Simulation summary

When the reaction O-H* + HfCp(OMe)3 → O-Hf(C5H5)(OMe)2* + MeOH (HfCp(OMe)3 = (cyclopentadienyl)trimethoxohafnium) at a full inhibitor layer of acetic acid (bound by AcOH + OH* → C2H3O2* + H2O; 6.7 per nm²), less one molecule per cell, on a-HfO2 with a surface OH coverage of 6.7 per nm² (1.19 nm² cell) is calculated with ωB97M-V//r2SCAN+rVV10 (remark: not checked against measurements; a spectator ligand has slipped on or left its metal; an unconfirmed saddle; one patch of a glass that a learned potential made; other bonds change too), the transition-state energy relative to the separated reactants is -0.49 eV, the transition-state energy relative to the adsorbed state is 0.58 eV and the change in transition-state energy due to the inhibitor (inhibited − uninhibited, most favorable site on each) is 1.57 eV.
We ran transition-state theory on rev-vdW-DF2//r2SCAN+rVV10 on the reaction [C7H17NO2Si]H* + Ru(EtCp)2 → [C7H17NO2Si]Ru(EtCp)* + EtCpH (Ru(EtCp)2 = bis(ethylcyclopentadienyl)ruthenium) at a full inhibitor layer of (3-aminopropyl)triethoxysilane (bound by APTES + H* → SiC7H18NO2* + C2H6O; 1.4 per nm²), less one molecule per cell, on amorphous SiO2 with 4.1 OH per nm² (1.45 nm² cell, gas at 10 Pa) (remark: not checked against measurements; an unconfirmed saddle; one patch of a glass that a learned potential made; other bonds change too; the separated products may be too high; the slab has a lower form; with estimated vibrations) and found that its log10 of net reaction events per site per second at 250 °C, disregarding competing reactions is -21.9 and its log10 of net reaction events per site per second at 350 °C, disregarding competing reactions is -18.8.